HSE06 predicts that Ga1 O1 P1 S1 Se2 (P1) has a calculated E$_{g}$ of 3.28 eV.
r²SCAN gives Al4 As1 P1 Sb2 (R3m) a ρ$_{calc}$ of 3.734 g/cm^3, a mean nearest-neighbour distance of 2.497 Å, a lattice constant a of 4.154 Å, a c of 40.83 Å and an average distance from the Al site to its 4 nearest neighbors of 2.549 Å.
HSE06 gives C1 Mo2 Si2 Sr1 (P4/mmm) a C$_{33}$ of 236.4 GPa, a C$_{44}$ of 95.42 GPa, a Poisson's ratio (Voigt–Reuss–Hill average) of 0.208, a longitudinal sound speed in the polycrystalline material of 7.204 km s⁻¹, a polycrystalline transverse sound velocity of 4.376 km s⁻¹ and a θ$_{D}$ from the mean sound velocity of 567.5 K.
N12-SX predicts that Bi2 Ca2 Sr1 (P$\bar{3}$m1) has a calculated E$_{g}$ of 1.29 eV.